Calculated properties

1. clean α-Al2O3(0001) slab, Cl atom (bonded to Sn, and to Al of the surface) of intact adsorbed SnCl4, coverage 0.73 per nm²: r²SCAN ΔSCF on r²SCAN+rVV10 geometries (remark: not checked against measurements; partly dissociated, with a bond stretched by over 18%; at best metastable, as a reacted form is lower) core-level Cl 2p3/2 binding-energy shift (relative to Cl bonded to Sn in gaseous SnCl4) -1.99 eV, initial-state part of the Cl 2p3/2 shift (relative to Cl bonded to Sn in gaseous SnCl4) -1.00 eV, final-state (screening) part of the Cl 2p3/2 shift (relative to Cl bonded to Sn in gaseous SnCl4) -0.99 eV